Computed values

Formula	Space group	System	Theory	Result
VNb6In	Pm-3	-	r²SCAN	atomic volume 17.9 Å3/atom
CrCuTe4	P2/m, no. 10	on the lattice of CrAuTe4	HSE	magnetization M 0.51 μB/atom
AlPSiS	P3m1, no. 156	on the lattice of AlAsSiS	r2SCAN+D3(BJ)	avg. NN distance rNN 2.310 angstrom; mean distance d_avg of the 3 nearest atoms from the P site 2.308 angstrom
CsMgAuTe2	Cmme, no. 67	-	PET-OMat-S (machine-learned potential)	incompressibility 14 GPa
Ga4BAs5	I-4m2	-2% uniaxial strain along [100]	GFN1-xTB (tight binding)	strain energy per atom 2.777 meV per atom; uniaxial stress (+ tensile, − compressive) -2.104 GPa
TiNbVW	F-43m	+0.75% biaxial strain in the (001) plane	r2SCAN+rVV10	near-Fermi-level density of states (DOS, window half-width ≈ 0.2 eV) 1.601 states/eV per atom; ⟨vF⟩ 3.859 10⁵ m/s; strain energy per atom 1.369 meV per atom; ⟨σ∥⟩ (tension positive) 1.886 GPa
Hf2MnIr	Fm-3m, no. 225	-	r2SCAN-L	near-Fermi-level density of states (DOS, window half-width ≈ 0.2 eV) 0.192 states/eV per atom
LaPtSb	F-43m, no. 216	-	optB88-vdW	lowest zone-center optical phonon frequency (negative if imaginary) 87.57 1/cm